Q: What does PBE give for La2Y2N3F3 (space group Pm) (-0.8% uniaxial strain along [001])?
A: The unit cell dimension a is 6.522 Å, the length of lattice vector b is 3.742 Å, the c is 7.087 Å, the density ρ is 5.334 g/cc, the average nearest-neighbour interatomic distance is 2.331 Å and the shortest bond length from F to its first coordination sphere is 2.284 Å.

Task: estimate the r2SCAN result for NiAs-type NiBi (space group P63/mmc) (+2% uniaxial strain along [0001]).
Answer: unit cell dimension a 4.092 Å, c 5.336 Å, density ρ 11.49 g/cc, average nearest-neighbour interatomic distance 2.690 Å, shortest bond length from Ni to its first coordination sphere 2.668 Å and maximum first-shell bond length around nickel 2.713 Å
In experiments on unstrained NiBi (anti-NiAs type, P63/mmc), a = 4.07, c = 5.33 Å (298 K).

Q: What does LDA give for Mg2TiGeO6 (space group #146) (-1% (0001) biaxial strain)?
A: The unit cell dimension a is 4.923 Å, the c is 13.71 Å, the density ρ is 4.590 g/cc, the average nearest-neighbour interatomic distance is 1.880 Å, the shortest bond length from Mg to its first coordination sphere is 2.001 Å and the maximum first-shell bond length around magnesium is 2.136 Å.

Q: What does r2SCAN give for GeSi3O8 (space group P3) (-1.5% biaxial strain in the (0001) plane)?
A: The unit cell dimension a is 4.989 Å, the c is 8.758 Å, the density ρ is 2.505 g/cc, the average nearest-neighbour interatomic distance is 1.618 Å, the shortest bond length from O to its first coordination sphere is 1.602 Å and the maximum first-shell bond length around oxygen is 1.732 Å.